Computed values

PBEsol run on Ce1 Ni4 Zr1 (space group F-43m, no. 216), under uniaxial strain of +3% in the [111] direction finished: atomic volume = 14 A^3/atom
LDA run on beta-lithium aluminide finished: atomic volume = 15 A^3/atom
PBE run on KLaTi2O6 (space group P4/mmm), -1.6% biaxial strain in the (001) plane finished: atomic volume = 12 A^3/atom
LDA run on Ge1 Hf1 O8 Sn2 (space group Cmm2, no. 35), under uniaxial strain of -1.5% in the [100] direction finished: atomic volume = 11 A^3/atom